{"compound": "Sc8NiIn3", "space_group": "P63mc", "method": "r²SCAN", "5p-projected electron count per In site in the occupied bands": 2.9, "occupied In 5p band center relative to the Fermi level [eV]": -2.09}
{"compound": "Y2CoPtO6", "space_group": "P21/c", "method": "r²SCAN+U", "4d-projected electron count per Y site in the occupied bands": 1.2, "centroid of the occupied Y 4d PDOS (E_VBM = 0) [eV]": -3.91, "3d-projected electron count per Co site in the occupied bands": 7.2, "centroid of the occupied Co 3d PDOS (E_VBM = 0) [eV]": -2.90, "5d-projected electron count per Pt site in the occupied bands": 7.7, "centroid of the occupied Pt 5d PDOS (E_VBM = 0) [eV]": -3.90}
{"compound": "Ru2TiSn", "space_group": "P4/mmm", "method": "r²SCAN", "5p-projected electron count per Sn site in the occupied bands": 2.7, "occupied Sn 5p band center relative to the Fermi level [eV]": -4.66}
{"compound": "NaLaUS4", "space_group": "Imma", "method": "r²SCAN+rVV10", "3p-projected electron count per S site in the occupied bands": 4.6, "centroid of the occupied S 3p PDOS (E_VBM = 0) [eV]": -3.15}
{"compound": "Pd2O2F3", "space_group": "C2/c", "method": "r²SCAN", "4d-projected electron count per Pd site in the occupied bands": 7.9, "occupied Pd 4d band center relative to the Fermi level [eV]": -3.97, "2p-projected electron count per O site in the occupied bands": 4.7, "occupied O 2p band center relative to the Fermi level [eV]": -4.26, "2p-projected electron count per F site in the occupied bands": 5.5, "occupied F 2p band center relative to the Fermi level [eV]": -4.44}
{"compound": "Mg2Pd5Pt5", "space_group": "C2/m", "method": "r²SCAN", "4d-projected electron count per Pd site in the occupied bands": 9.3, "occupied Pd 4d band center relative to the Fermi level [eV]": -2.75, "5d-projected electron count per Pt site in the occupied bands": 9.1, "occupied Pt 5d band center relative to the Fermi level [eV]": -2.98}
{"compound": "Eu2O2Te", "space_group": "I4/mmm", "method": "r²SCAN", "5d-projected electron count per Eu site in the occupied bands": 1.3, "occupied Eu 5d band center relative to the Fermi level [eV]": -3.15, "4f-projected electron count per Eu site in the occupied bands": 6.4, "occupied Eu 4f band center relative to the Fermi level [eV]": -0.98, "2p-projected electron count per O site in the occupied bands": 4.7, "occupied O 2p band center relative to the Fermi level [eV]": -3.04}
{"compound": "Y3RuIr2In2Sn", "space_group": "Amm2", "method": "r²SCAN", "4d-projected electron count per Y site in the occupied bands": 2.0, "occupied Y 4d band center relative to the Fermi level [eV]": -2.58, "4d-projected electron count per Ru site in the occupied bands": 7.6, "occupied Ru 4d band center relative to the Fermi level [eV]": -1.74, "5d-projected electron count per Ir site in the occupied bands": 8.2, "occupied Ir 5d band center relative to the Fermi level [eV]": -2.35}
{"compound": "Cs2TeO3", "space_group": "P321", "method": "r²SCAN+rVV10", "2p-projected electron count per O site in the occupied bands": 5.1, "centroid of the occupied O 2p PDOS (E_VBM = 0) [eV]": -1.52}
{"compound": "Hf3MnAl3Si2", "space_group": "P-62m", "method": "r²SCAN", "3p-projected electron count per Si site in the occupied bands": 3.0, "occupied Si 3p band center relative to the Fermi level [eV]": -4.06}
{"compound": "RbTiIBr4", "space_group": "C2/m", "method": "r²SCAN+rVV10", "4p-projected electron count per Br site in the occupied bands": 5.4, "centroid of the occupied Br 4p PDOS (E_VBM = 0) [eV]": -2.08}
{"compound": "CaLa3In12", "space_group": "P4/mmm", "method": "r²SCAN", "5d-projected electron count per La site in the occupied bands": 2.5, "occupied La 5d band center relative to the Fermi level [eV]": -2.09, "4f-projected electron count per La site in the occupied bands": 0.1, "occupied La 4f band center relative to the Fermi level [eV]": -1.17, "5s-projected electron count per In site in the occupied bands": 1.2, "occupied In 5s band center relative to the Fermi level [eV]": -5.13}
{"compound": "Y2In3Si", "space_group": "Pmm2", "method": "r²SCAN", "4d-projected electron count per Y site in the occupied bands": 2.2, "occupied Y 4d band center relative to the Fermi level [eV]": -2.12, "5s-projected electron count per In site in the occupied bands": 1.0, "occupied In 5s band center relative to the Fermi level [eV]": -6.78, "5p-projected electron count per In site in the occupied bands": 2.2, "occupied In 5p band center relative to the Fermi level [eV]": -3.24}
{"compound": "MgTiRh2", "space_group": "Fm-3m", "method": "r²SCAN", "3d-projected electron count per Ti site in the occupied bands": 2.8, "occupied Ti 3d band center relative to the Fermi level [eV]": -2.76, "4d-projected electron count per Rh site in the occupied bands": 8.5, "occupied Rh 4d band center relative to the Fermi level [eV]": -3.09}
{"compound": "Sr2PdPt4Sn3", "space_group": "P-4m2", "method": "r²SCAN", "5p-projected electron count per Sn site in the occupied bands": 2.9, "occupied Sn 5p band center relative to the Fermi level [eV]": -3.45}
{"compound": "Y2Ir2In", "space_group": "Immm", "method": "r²SCAN", "4d-projected electron count per Y site in the occupied bands": 2.0, "occupied Y 4d band center relative to the Fermi level [eV]": -2.66, "5d-projected electron count per Ir site in the occupied bands": 8.1, "occupied Ir 5d band center relative to the Fermi level [eV]": -2.71, "5s-projected electron count per In site in the occupied bands": 1.2, "occupied In 5s band center relative to the Fermi level [eV]": -6.47}
{"compound": "calcium tetrafluoroberyllate", "space_group": "I41/amd", "method": "r²SCAN", "2p-projected electron count per F site in the occupied bands": 5.7, "centroid of the occupied F 2p PDOS (E_VBM = 0) [eV]": -1.37}
{"compound": "C7H6BNO2", "space_group": "P21/c", "method": "r²SCAN+rVV10", "2p-projected electron count per O site in the occupied bands": 4.9, "centroid of the occupied O 2p PDOS (E_VBM = 0) [eV]": -3.90, "2p-projected electron count per N site in the occupied bands": 3.6, "centroid of the occupied N 2p PDOS (E_VBM = 0) [eV]": -3.33}
{"compound": "Sn3Bi", "space_group": "P4/mmm", "method": "r²SCAN+rVV10", "5s-projected electron count per Sn site in the occupied bands": 1.6, "occupied Sn 5s band center relative to the Fermi level [eV]": -6.90, "5p-projected electron count per Sn site in the occupied bands": 2.4, "occupied Sn 5p band center relative to the Fermi level [eV]": -2.89, "6s-projected electron count per Bi site in the occupied bands": 1.8, "occupied Bi 6s band center relative to the Fermi level [eV]": -10.92}
{"compound": "Y5MgIn6", "space_group": "Immm", "method": "r²SCAN", "4d-projected electron count per Y site in the occupied bands": 2.2, "occupied Y 4d band center relative to the Fermi level [eV]": -1.86, "5s-projected electron count per In site in the occupied bands": 1.2, "occupied In 5s band center relative to the Fermi level [eV]": -5.71, "5p-projected electron count per In site in the occupied bands": 2.3, "occupied In 5p band center relative to the Fermi level [eV]": -2.22}
{"compound": "C8H12Cl6N6O2Sn", "space_group": "P-1", "method": "r²SCAN+rVV10", "3p-projected electron count per Cl site in the occupied bands": 5.5, "centroid of the occupied Cl 3p PDOS (E_VBM = 0) [eV]": -1.59}
{"compound": "CeP2O7", "space_group": "P212121", "method": "r²SCAN", "5d-projected electron count per Ce site in the occupied bands": 1.3, "centroid of the occupied Ce 5d PDOS (E_VBM = 0) [eV]": -3.57, "4f-projected electron count per Ce site in the occupied bands": 0.8, "centroid of the occupied Ce 4f PDOS (E_VBM = 0) [eV]": -1.63, "3p-projected electron count per P site in the occupied bands": 1.0, "centroid of the occupied P 3p PDOS (E_VBM = 0) [eV]": -4.84}
{"compound": "LiZnNiF6", "space_group": "P42nm", "method": "r²SCAN+U", "3d-projected electron count per Zn site in the occupied bands": 9.9, "centroid of the occupied Zn 3d PDOS (E_VBM = 0) [eV]": -3.24, "3d-projected electron count per Ni site in the occupied bands": 7.9, "centroid of the occupied Ni 3d PDOS (E_VBM = 0) [eV]": -3.27, "2p-projected electron count per F site in the occupied bands": 5.7, "centroid of the occupied F 2p PDOS (E_VBM = 0) [eV]": -2.92}
{"compound": "CsCd4As3", "space_group": "R-3m", "method": "r²SCAN+rVV10", "4p-projected electron count per As site in the occupied bands": 4.6, "occupied As 4p band center relative to the Fermi level [eV]": -2.39}
{"compound": "NiAl2GeO6", "space_group": "R3", "method": "r²SCAN+U", "4p-projected electron count per Ge site in the occupied bands": 1.0, "centroid of the occupied Ge 4p PDOS (E_VBM = 0) [eV]": -4.98, "2p-projected electron count per O site in the occupied bands": 5.1, "centroid of the occupied O 2p PDOS (E_VBM = 0) [eV]": -3.18}
{"compound": "NaCa2IO6", "space_group": "P21/c", "method": "r²SCAN", "5p-projected electron count per I site in the occupied bands": 1.4, "centroid of the occupied I 5p PDOS (E_VBM = 0) [eV]": -5.59, "2p-projected electron count per O site in the occupied bands": 5.1, "centroid of the occupied O 2p PDOS (E_VBM = 0) [eV]": -1.86}
{"compound": "C25H28N2O12S2", "space_group": "P1", "method": "r²SCAN+rVV10", "2p-projected electron count per C site in the occupied bands": 2.7, "centroid of the occupied C 2p PDOS (E_VBM = 0) [eV]": -4.69, "1s-projected electron count per H site in the occupied bands": 0.6, "centroid of the occupied H 1s PDOS (E_VBM = 0) [eV]": -5.56, "2p-projected electron count per O site in the occupied bands": 4.7, "centroid of the occupied O 2p PDOS (E_VBM = 0) [eV]": -3.88}
{"compound": "ZrRh6Ge4", "space_group": "P-6m2", "method": "r²SCAN", "4d-projected electron count per Zr site in the occupied bands": 2.8, "occupied Zr 4d band center relative to the Fermi level [eV]": -2.69, "4d-projected electron count per Rh site in the occupied bands": 8.4, "occupied Rh 4d band center relative to the Fermi level [eV]": -2.86, "4s-projected electron count per Ge site in the occupied bands": 1.3, "occupied Ge 4s band center relative to the Fermi level [eV]": -9.66}
{"compound": "YAuZn", "space_group": "P-62m", "method": "r²SCAN", "4d-projected electron count per Y site in the occupied bands": 2.4, "occupied Y 4d band center relative to the Fermi level [eV]": -2.45, "5d-projected electron count per Au site in the occupied bands": 9.6, "occupied Au 5d band center relative to the Fermi level [eV]": -5.24, "3d-projected electron count per Zn site in the occupied bands": 10, "occupied Zn 3d band center relative to the Fermi level [eV]": -7.33}
{"compound": "La2ScNiRh2Sn3", "space_group": "Amm2", "method": "r²SCAN", "5d-projected electron count per La site in the occupied bands": 2.3, "occupied La 5d band center relative to the Fermi level [eV]": -2.40, "4f-projected electron count per La site in the occupied bands": 0.2, "occupied La 4f band center relative to the Fermi level [eV]": -1.63, "3d-projected electron count per Sc site in the occupied bands": 1.7, "occupied Sc 3d band center relative to the Fermi level [eV]": -1.93}
{"compound": "Tb6Ni2Sn", "space_group": "Immm", "method": "r²SCAN", "5p-projected electron count per Sn site in the occupied bands": 3.1, "occupied Sn 5p band center relative to the Fermi level [eV]": -2.40}
{"compound": "MnCoZn", "space_group": "I4mm", "method": "r²SCAN", "3d-projected electron count per Mn site in the occupied bands": 5.8, "occupied Mn 3d band center relative to the Fermi level [eV]": -2.33, "3d-projected electron count per Co site in the occupied bands": 8.0, "occupied Co 3d band center relative to the Fermi level [eV]": -1.85, "3d-projected electron count per Zn site in the occupied bands": 9.9, "occupied Zn 3d band center relative to the Fermi level [eV]": -7.30}